Computed values

compound & symmetry & method & remark & ω$_{max}$(Γ) [cm-1] \\
\hline
PtAuIn$_{4}$ & R$\bar{3}$m & MACE-MPA-0 (machine-learned potential) & without LO-TO splitting & 132 \\
Pb$_{2}$SnS$_{2}$Se & Cm & DFT (PBE) & without LO-TO splitting & 224 \\
BiSb3Se2Te4 & Cm & DFT (PBEsol) & without LO-TO splitting & 174 \\
Nb$_{3}$CN$_{2}$ & Immm & PET-OMat-S (machine-learned potential) & without LO-TO splitting & 705 \\
MnFeNi$_{2}$ & Pmmm & PET-OMat-S (machine-learned potential) & without LO-TO splitting & 274 \\
VPtNi & Imm2 & PET-OMat-S (machine-learned potential) & without LO-TO splitting & 240 \\
ordered In$_{0.5}$Ga$_{0.5}$Sb & P3m1 & DFT (PBEsol) & without LO-TO splitting & 207 \\
RuNiGaAl & P4mm & PET-OMat-S (machine-learned potential) & without LO-TO splitting & 333 \\